{"formula": "one Re atom on free-standing graphene with a hexavacancy (one ring removed)", "xc": "rev-vdW-DF2 on r2SCAN+rVV10 geometries", "remark": "the same calculation in r2SCAN+rVV10 missed its lab check", "energy relative to an adatom on the pristine sheet (at its deepest site) [eV]": -9.09}